We ran r2SCAN meta-GGA on MgCr2O4 (Fd-3m) and found that its α_V/3 at 300 K (r2SCAN, full QHA) is 4.7 ppm/K, its proportion of the positive part of the thermal expansion coefficient α at 300 K cancelled by phonons with Grüneisen parameter γ < 0, from the r2SCAN functional is 4 % and its r2SCAN-calculated κ_ph/CLTE at T = 300 K is 11.83 MW/m. In the lab, it shows a linear thermal expansion coefficient of 7.9 10⁻⁶/K (298 to 1273 K). We ran r2SCAN meta-GGA on Nd2NiPdO5 (P2/m) (remark: 4f moments left out) and found that its net spin moment is 0.0 Bohr magnetons per atom.